Calculated properties

We ran r2SCAN+rVV10 shifted to the HSE06 gap on Cd3MnTe4 [Pmm2] and found that its refractive index in the long-wavelength limit is 2.64, its optical dielectric constant is 6.99, its 589 nm refractive index is 3.08, its long-wavelength birefringence is 0.006, its optical anisotropy Δn (589 nm) is 0.015 and its direct absorption edge (α = 1 μm⁻¹) is 2.05 eV.
When Ga2Te3 [I4_1md] is calculated with r2SCAN+rVV10 shifted to the HSE06 gap, the refractive index in the long-wavelength limit is 2.74, the optical dielectric constant is 7.48, the 589 nm refractive index is 3.12, the long-wavelength birefringence is 0.038, the optical anisotropy Δn (589 nm) is 0.152 and the direct absorption edge (α = 1 μm⁻¹) is 2.08 eV.
When Cs2VO(P2O7) [Pnma] is calculated with r2SCAN+U shifted to the HSE06 gap, the refractive index in the long-wavelength limit is 1.61, the optical dielectric constant is 2.59, the 589 nm refractive index is 1.62, the long-wavelength birefringence is 0.084, the optical anisotropy Δn (589 nm) is 0.089 and the Abbe value is 57.
When Bi3SeBr7 [P3m1] is calculated with r2SCAN+rVV10 shifted to the HSE06 gap, the refractive index in the long-wavelength limit is 2.44, the optical dielectric constant is 5.96, the 589 nm refractive index is 2.63, the long-wavelength birefringence is 0.086, the optical anisotropy Δn (589 nm) is 0.114 and the Abbe value is 9.6.
We ran r2SCAN shifted to the HSE06 gap on K3H5P4O14 [C2/c] and found that its refractive index in the long-wavelength limit is 1.52, its optical dielectric constant is 2.30, its 589 nm refractive index is 1.52, its long-wavelength birefringence is 0.026, its optical anisotropy Δn (589 nm) is 0.027 and its Abbe value is 87.
We ran r2SCAN+rVV10 shifted to the HSE06 gap on SrSnSe2 [Cm] and found that its refractive index in the long-wavelength limit is 3.45, its optical dielectric constant is 11.9, its 589 nm refractive index is 3.87, its long-wavelength birefringence is 0.599, its optical anisotropy Δn (589 nm) is 0.147 and its direct absorption edge (α = 1 μm⁻¹) is 0.75 eV.
When dolomite CaMg(CO3)2 [R-3] is calculated with r2SCAN shifted to the HSE06 gap, the refractive index in the long-wavelength limit is 1.63, the optical dielectric constant is 2.64, the 589 nm refractive index is 1.64, the long-wavelength birefringence is 0.170, the optical anisotropy Δn (589 nm) is 0.177 and the Abbe value is 71. In experiments on CaMg(CO3)2 (R-3), the refractive index is 1.62 (dolomite, single average value for birefringent mineral powder) and the size of the birefringence is 0.18 (dolomite, single crystal).
We ran r2SCAN+rVV10 shifted to the HSE06 gap on BaSr2CaS4 [P2/m] and found that its refractive index in the long-wavelength limit is 2.10, its optical dielectric constant is 4.42, its 589 nm refractive index is 2.19, its long-wavelength birefringence is 0.003, its optical anisotropy Δn (589 nm) is 0.005 and its Abbe value is 17.
We ran r2SCAN+U shifted to the HSE06 gap on Ba3Fe2TiO9 [P-3m1] and found that its refractive index in the long-wavelength limit is 2.59, its optical dielectric constant is 6.70, its 589 nm refractive index is 4.05, its long-wavelength birefringence is 0.059, its optical anisotropy Δn (589 nm) is 0.031 and its direct absorption edge (α = 1 μm⁻¹) is 1.75 eV.
We ran r2SCAN+rVV10 shifted to the HSE06 gap on YH2Br [P-3m1] and found that its refractive index in the long-wavelength limit is 2.24, its optical dielectric constant is 5.01, its 589 nm refractive index is 2.39, its long-wavelength birefringence is 0.146, its optical anisotropy Δn (589 nm) is 0.243 and its direct absorption edge (α = 1 μm⁻¹) is 2.69 eV.
We ran r2SCAN+rVV10 shifted to the HSE06 gap on TlCdBr3 [Pnma] and found that its refractive index in the long-wavelength limit is 2.15, its optical dielectric constant is 4.62, its 589 nm refractive index is 2.23, its long-wavelength birefringence is 0.008, its optical anisotropy Δn (589 nm) is 0.008 and its Abbe value is 19.
When Ag2VF6 [P42/mnm] is calculated with r2SCAN+U shifted to the HSE06 gap, the refractive index in the long-wavelength limit is 1.70, the optical dielectric constant is 2.90, the 589 nm refractive index is 1.76, the long-wavelength birefringence is 0.041, the optical anisotropy Δn (589 nm) is 0.060 and the Abbe value is 14.